Calculated properties

Compound; System; Method; Remark; Breaking Mo-F bond distance at the TS [Å]; ν_imag of the transition state (magnitude, slab frozen) [1/cm]; net Bader charge of the adsorbate at the transition state [e]; ZPVE correction to the forward barrier height [eV]
the reaction MoF5* → MoF4* + F* on Si-terminated Mo3Si(110) precovered with 14.8 H per nm²; 1.35 nm² cell; rev-vdW-DF2; "the layer rearranges into a higher form than its reference, and a lower one may exist; further bonds break past the saddle"; 2.91; 63; -2.40; -0.02
MoO2F2* → MoO2F* + F* on Mo(110) already carrying 10.7 × 10¹⁴ CO/cm²; 1.12 nm² surface supercell; rev-vdW-DF2; "the barrier may be too high, as the path starts above the reactants' lowest state; the layer rearranges into a higher form than its reference, and a lower one may exist"; 2.23; 98; -1.35; -0.01